Calculated properties

PBEsol predicts that volume diffusion of ruthenium in rhodium (remark: the same calculation in r2SCAN missed its lab check; not relaxed in its magnetic state) has an energy of substitutional Ru paired with an Rh-site vacancy, relative to the lowest-energy Ru state there of 2.03 eV.